Within r²SCAN+rVV10, Pca2_1 ZrO₂:Ta with 12.5% Ta and 3.12% charge-compensating vacancies, both on the cation sublattice (cell and ions relaxed to zero stress, single Zr₂₇Ta₄O₆₄ SQS cell, single-domain state, 1 along the long axis, 3 along P measured from the fluorite phase) is found to have a clamped-ion piezoelectric constant e33 of 0.63 C/m², an internal-strain part of the piezoelectric constant e33 of -2.54 C/m² and a clamped-ion elastic constant C33 of 428 GPa. Within r²SCAN+rVV10, the reaction O-H* + Ru(cymene)(chd) → O-Ru(chd)(cymene·H)* (Ru(cymene)(chd) = (1,3-cyclohexadiene)(p-cymene)ruthenium) on OH-terminated amorphous Al₂O₃ (7.2 OH nm⁻²) (1.11 nm² surface unit cell) (remark: this method missed its lab check on barriers; a lower path may exist; an approximate top, which may be no true saddle; crowded by its periodic images; includes a surface proton's move; one patch of a glass that a learned potential made; the slab has a lower form) is found to have an activation barrier (from the adsorbed state) of 2.09 eV. SiCl4 adsorbed on Cu(100), with half a layer of Cl in fourfold hollows (c(2×2)) (non-dissociative adsorption, θ = 0.99 nm⁻²) was studied in r²SCAN+rVV10, where its net Bader charge on the adsorbate equals 0.00 e and its work function change on adsorption equals -0.02 eV. Within transition-state theory on rev-vdW-DF2//r²SCAN+rVV10 (no better than guessing on published processes), the initial uptake of MoCl5 after the inhibitor (dimethylamino)trimethylsilane (100 Pa; a layer with a one-molecule gap in each cell wherever it stays) on disordered RuO2 layer on Ru(0001), with 3.8 OH per nm² (a model of ruthenium's native oxide) versus amorphous SiO2 with 4.1 OH per nm² (precursor gas at 10 Pa) (remark: this method missed its lab check on sticking probabilities; first steps on ideal surfaces, not a film's selectivity; one patch of a glass that a learned potential made; the limits are for a further step that takes 1 s or no time; the slab has a lower form; this approach missed its lab check on selectivity; uptake on oxidised Ru may be too low) is found to have a lower limit of log10 of the uptake rate on oxidised Ru over that on SiO2 (250 °C) of 1.3 and a upper limit of log10 of the uptake rate on oxidised Ru over that on SiO2 (250 °C) of 8.4. Within scalar-relativistic ωB97M-V, an isolated O⁰–Cd⁰ atom pair (state: lowest found, energy reference: free atoms) (remark: not checked against measurements) is found to have an interaction energy (0.2 Å apart) of 7261.0 eV, an interaction energy (0.25 Å apart) of 4495.9 eV, an interaction energy (0.3 Å apart) of 2935.2 eV, an interaction energy (0.35 Å apart) of 2017.4 eV, an interaction energy (0.4 Å apart) of 1446.6 eV and an interaction energy (0.45 Å apart) of 1060.2 eV. the reaction cyclo[CCHCHCHCH]* → cyclo[CCCHCHCH]* + H* on Si-terminated TaSi₂(101̄2) was studied in harmonic transition-state theory on RPBE//rev-vdW-DF2, where its log10 of the forward rate constant in s⁻¹ (200 °C) equals 3.0, its log10 of the forward rate constant in s⁻¹ (300 °C) equals 4.8 and its log10 of the forward rate constant in s⁻¹ (400 °C) equals 6.1. an isolated system of two neutral bromine atoms (most stable electronic state found) was studied in scalar-relativistic r²SCAN, where its energy of the next electron configuration found above the lowest (0.3 Å apart) equals 0.86 eV, its energy of the next electron configuration found above the lowest (0.35 Å apart) equals 0.86 eV, its energy of the next electron configuration found above the lowest (0.4 Å apart) equals 0.18 eV, its energy of the next electron configuration found above the lowest (0.5 Å apart) equals 0.89 eV, its energy of the next electron configuration found above the lowest (0.6 Å apart) equals 0.85 eV and its energy of the next electron configuration found above the lowest (0.7 Å apart) equals 0.64 eV. Within DFT (r2SCAN), a Be_{C} center in 4H-SiC [P6₃mc] (at the k site of C, total magnetic moment 1 μ_B for q = -1 and 0 μ_B for q = -2) (remark: the same atoms are lower as another defect; such values missed their lab check) is found to have an emission width at 0 K (hole capture at charge -2) of 0.39 eV. an isolated Ar⁰–La⁰ atom pair (lowest electronic state found, head-on collision, vs. center-of-mass energy) was studied in scalar-relativistic CCSD(T) (remark: not checked against measurements), where its distance of closest approach (at 1 eV) equals 2.507 Å, its distance of closest approach (at 10 eV) equals 1.841 Å, its distance of closest approach (at 30 eV) equals 1.511 Å, its distance of closest approach (at 100 eV) equals 1.164 Å, its distance of closest approach (at 300 eV) equals 0.868 Å and its distance of closest approach (at 1000 eV) equals 0.599 Å. Within DFT-PBEsol, the [010] step on the (100) surface of Ir [Fm3̄m] (no reconstruction, monolayer-high, from the (701) vicinal surface with 13.4 Å wide terraces) is found to have a lowering of the step energy by relaxation (per period) of 163 meV, a number of missing neighbours per period (within 3.25 Å, beyond the terraces') of 2, a step period of 3.84 Å and a step height of 1.92 Å. Within RPBE on r²SCAN geometries, a vacancy of Ru in amorphous Ru80P20 (mean over sites) (remark: not checked against measurements; a learned potential made the glass; sites were chosen for an easy hop of the host's atom) is found to have a barrier for a neighbouring Ru atom to hop in of 0.91 eV. the dissociation of RhCl₂(NH₂) into RhCl(NH₂) and Cl in the gas phase was studied in PBE0-D3(BJ)//ωB97X-D3(BJ) (remark: not checked against measurements; a ground state's spin is unsure), where its bond dissociation energy at 0 K equals 2.88 eV.